In4AlP5 (space group R3m) | DFT (PBEsol) | transverse speed of sound in a polycrystal: 2.802 km/s | elastic Debye temperature: 321.0 K
Al3InPAs3 (space group Amm2, #38) | DFT (PBEsol) | transverse speed of sound in a polycrystal: 3.045 km/s | elastic Debye temperature: 352.7 K
Zr4MnAl7 (space group Amm2, #38) | MACE-MPA-0 (machine-learned potential) | transverse speed of sound in a polycrystal: 3.821 km/s | elastic Debye temperature: 486.9 K
ScTiFe2O6 (space group R3, #146) | MACE-MPA-0 (machine-learned potential) (remark: not the ground state) | transverse speed of sound in a polycrystal: 3.175 km/s | elastic Debye temperature: 475.5 K
Pd3Pt3Si2Ge (space group Pm, #6) | PET-OMat-S (machine-learned potential) | transverse speed of sound in a polycrystal: 2.002 km/s | elastic Debye temperature: 272.5 K
Cs3KBr4 (space group Im-3m) | DFT (PBE) | transverse speed of sound in a polycrystal: 1.326 km/s | elastic Debye temperature: 128.0 K
Fe4TeSeO12 (space group Cmmm, #65) | SevenNet-0 (machine-learned potential) | transverse speed of sound in a polycrystal: 3.978 km/s | elastic Debye temperature: 597.3 K
ScInAlGaO6 (space group R3, #146) | DFT (PBEsol) | transverse speed of sound in a polycrystal: 3.903 km/s | elastic Debye temperature: 593.8 K
Y4TiNi3O12 (space group P-1, #2) | SevenNet-0 (machine-learned potential) | transverse speed of sound in a polycrystal: 3.096 km/s | elastic Debye temperature: 460.5 K
SnC2SiO8 (space group Imm2, #44) | DFT (PBEsol) | transverse speed of sound in a polycrystal: 3.152 km/s | elastic Debye temperature: 466.6 K
Ba3SrF4Cl4 (space group I4mm, #107) | SevenNet-l3i5+D3(BJ) (machine-learned potential) | transverse speed of sound in a polycrystal: 2.025 km/s | elastic Debye temperature: 238.6 K
In4AsP2Sb (space group I-42m, #121) | MACE-MPA-0 (machine-learned potential) | transverse speed of sound in a polycrystal: 2.063 km/s | elastic Debye temperature: 222.8 K
SrCa3Pd4In2 (space group P1, #1) | SevenNet-0 (machine-learned potential) | transverse speed of sound in a polycrystal: 1.567 km/s | elastic Debye temperature: 181.8 K
Ge3Sn2SiN8 (space group R-3m, #166) | PET-OMAD-S (machine-learned potential) | transverse speed of sound in a polycrystal: 4.586 km/s | elastic Debye temperature: 686.5 K
Si3C5 (space group P-43m) | DFT (LDA) | transverse speed of sound in a polycrystal: 8.290 km/s | elastic Debye temperature: 1301 K
MgSc7 (space group P-6m2, #187) | PET-MAD-S 1.6 (machine-learned potential) | transverse speed of sound in a polycrystal: 3.216 km/s | elastic Debye temperature: 363.9 K
ZrTaNb4N6 (space group Cm, #8) | PET-MAD-S 1.6 (machine-learned potential) | transverse speed of sound in a polycrystal: 4.772 km/s | elastic Debye temperature: 700.6 K
Pb2MoWO8 (space group I-4) | PET-OMAD-S (machine-learned potential) | transverse speed of sound in a polycrystal: 1.769 km/s | elastic Debye temperature: 241.1 K
Cs7RbPb2Cl12 (space group R32, #155) | PET-MAD-S 1.6+D3(BJ) (machine-learned potential) | transverse speed of sound in a polycrystal: 1.528 km/s | elastic Debye temperature: 152.1 K
Sc3InO6 (space group Pc, #7) | MACE-MPA-0 (machine-learned potential) | transverse speed of sound in a polycrystal: 4.011 km/s | elastic Debye temperature: 584.4 K
Y4In3Cu (space group Im-3m, #229) | SevenNet-l3i5 (machine-learned potential) | transverse speed of sound in a polycrystal: 1.659 km/s | elastic Debye temperature: 188.6 K
Cu3AgSO (space group R3m) | DFT (r2SCAN) | transverse speed of sound in a polycrystal: 1.293 km/s | elastic Debye temperature: 171.8 K
ZnNi3TiSiO8 (space group R3m) | rigid-ion Morse (force field) | transverse speed of sound in a polycrystal: 4.067 km/s | elastic Debye temperature: 626.2 K
Nb6AlIr (space group Pm-3) | PET-OMat-S (machine-learned potential) | transverse speed of sound in a polycrystal: 2.911 km/s | elastic Debye temperature: 373.2 K
Ga3Al3As2N4 (space group Cm) | PET-OMAD-S (machine-learned potential) | transverse speed of sound in a polycrystal: 3.961 km/s | elastic Debye temperature: 544.8 K
Co2Ni2CuPd3 (space group Pmm2, #25) | EAM (force field) | transverse speed of sound in a polycrystal: 2.218 km/s | elastic Debye temperature: 318.1 K
LaY2Se3 (space group Immm, #71) | PET-OMAD-S (machine-learned potential) | transverse speed of sound in a polycrystal: 1.988 km/s | elastic Debye temperature: 229.4 K
Ga4As3P (space group P-43m, #215) | GFN1-xTB (tight binding) | transverse speed of sound in a polycrystal: 2.501 km/s | elastic Debye temperature: 289.6 K
BaLi2GeSe4 (space group I-42m, #121) | DFT (PBEsol) | transverse speed of sound in a polycrystal: 2.035 km/s | elastic Debye temperature: 231.2 K
MgZn2CdO4 (space group Pm, #6) | MACE-MPA-0 (machine-learned potential) | transverse speed of sound in a polycrystal: 2.359 km/s | elastic Debye temperature: 328.1 K
AlInGa2O6 (space group R3) | DFT (r2SCAN) | transverse speed of sound in a polycrystal: 3.942 km/s | elastic Debye temperature: 607.4 K
KNaAu4 (space group P63mc) | PET-MAD-S 1.6 (machine-learned potential) | transverse speed of sound in a polycrystal: 1.512 km/s | elastic Debye temperature: 181.3 K